- ordered CsZnCl1.5Br1.5 (P-6m2), under biaxial strain of -1.2% in the (10-10) plane: PBE0@PBE theoretical band gap 5.52 eV
- alpha-mercury(II) iodide (P42/nmc): rVV10 theoretical band gap 0.78 eV [observed: band gap = 2.1 eV (red tetragonal, 300 K)]
- ordered Ge0.5Si0.5P (P3m1), P = 1 GPa: GW (G0W0 from PBE) theoretical band gap 1.35 eV
- ScTa3Fe8 (P3m1), no spin: PBE theoretical band gap 0.00 eV
- Ti4PdPt3Ge4 (P-43m): PBE0 theoretical band gap 2.09 eV
- NaBiTeSe (P3m1), 33% unlike-species pairs, P3m1 ordering: HSE06@PBE theoretical band gap 1.16 eV
- ordered AlTa0.5Nb0.5N2O (P1), under biaxial strain of +1% in the (001) plane: HSE06@PBE theoretical band gap 4.25 eV
- AlTaP2Cl2 (P2/m): WC theoretical band gap 0.00 eV